Simulation summary

BiSb (space group R3m), (11-20) surface, 11.1 Å film by WC (remark: doubtful: it includes the strain energy of another functional's geometry) → E_surf 0.5 J/m^2
3C-silicon carbide (space group F-43m), boron replacing carbon (B_C), substitution level 1/16 by PBEsol+D3 → calculated widest DOS gap near the Fermi level E_F 0.953 eV, calculated energy of the lowest unoccupied state relative to the highest occupied state 0.000 eV [measured: undoped SiC (3C, F-43m): band gap = 2.36 eV (298 K)]
rhombohedral ordered AlP0.25As0.25Sb0.5 (space group R3m), neutral arsenic vacancy (V_As), 32-atom host supercell by hybrid DFT (HSE06) → calculated energy of the lowest unoccupied state relative to the highest occupied state 0.000 eV
orthorhombic germanium monosulfide, two-dimensional crystal, 4 ML by rev-vdW-DF2 → mean nearest-neighbour distance 2.443 Å, out-of-plane distance between the outermost atoms 18.40 Å, mean interlayer distance 5.259 Å
Se5S4 (space group P1) by PBE+D3 (remark: doubtful: it includes the strain energy of another functional's geometry) → mixing energy relative to Se and S in the P3221 structure 44.33 meV atom⁻¹
monoclinic NiCuAl2 (space group Cm) by DFT (r2SCAN) → electronic DOS in a window of about ±0.2 eV centered on the Fermi energy 0.227 states/eV per atom, mean Fermi speed 8.524 10⁵ m/s
trigonal Cd3S2Se (space group P3m1), chlorine replacing selenium (Cl_Se) (site 2 of 2), dopant: Cl, 25% by DFT (r2SCAN) (remark: doubtful) → total spin magnetic moment of the cell 0.167 μB, largest on-site spin moment 0.042 μB
Zr3Cu3AuPb2 (space group P-62m) by SevenNet-l3i5 (machine-learned potential) → compression modulus 92 GPa
NbSe2Br2 (space group P-1), sheet, 1 layer by PBE+D3(BJ) → electron affinity (EA) 4.1 eV
Ta3N5 (space group Cmcm), (001) surface, 5.1 Å film by DFT-LDA (remark: doubtful: it includes the strain energy of another functional's geometry) → E_surf 2.4 J/m^2
ST12 germanium, (001) facet, 10.5 Å slab, dangling bonds saturated with H by DFT (PBE) (remark: doubtful: it includes the strain energy of another functional's geometry) → surface energy referenced to the bulk and molecular H2 0.521 J/m^2
trigonal Cd2HgSeTe2 (space group P3m1) by DFT (PBEsol) (remark: doubtful) → Hill shear modulus 13.13 GPa, VRH Young's modulus 35.86 GPa, C11 65.50 GPa, C12 37.58 GPa, C13 30.53 GPa, C33 71.12 GPa
tetrataenite (NiFe), (110) facet, 5.2 Å slab by DFT (PBEsol) → work function Φ 4.8 eV
orthorhombic CoMg2Zn2O5 (space group Imm2) by DFT (PBE) → mean interatomic distance between magnesium and its 6 nearest neighbouring atoms 2.132 Å
monoclinic ordered Ga0.5Al0.5Sb (space group Cm) by DFT (PBE) → wavenumber of the lowest-lying optical phonon at the Brillouin zone centre (negative if imaginary) 44.82 cm⁻¹
trigonal Pb3S2Se (space group P-3m1), (11-20) facet, 6.3 Å slab by PET-OMat-S (machine-learned potential) → E_surf 0.5 J/m^2
orthorhombic ordered Hg0.8Zn0.2Te (space group Imm2), (100) facet, 6.7 Å slab by DFT (PBE) → valence band maximum below the vacuum level 4.8 eV
α-tin (space group Fd-3m) by r2SCAN+rVV10 → electronic DOS in a window of about ±0.4 eV centered on the Fermi energy 0.051 states/eV per atom
Rb2SnF6 (space group P-3m1), (10-10) surface, 10.7 Å film by DFT (PBEsol) → calculated smallest direct gap 5.050 eV
CdMnTe2 (space group P-3m1), (11-20) surface, 6.4 Å film by DFT (PBE) → work function Φ 4.9 eV
trigonal NbSSe (space group P-3m1), two-dimensional crystal, 1L nanosheet by DFT (PBEsol) → electronic DOS in a window of about ±0.2 eV centered on the Fermi energy 0.887 states/eV per atom
tetragonal Sc2S2Se (space group I-4m2), (100) facet, 11.3 Å slab by DFT (PBEsol) → valence band maximum below the vacuum level 5.7 eV
cubic zirconium carbide, hafnium replacing zirconium (Hf_Zr), substitution level 1/16 by DFT-LDA (remark: doubtful: it includes the strain energy of another functional's geometry) → substitutional energy -0.1 eV
tetragonal CuAgAl2S4 (space group I-4) by DFT-LDA → atomic volume 19 Å3/atom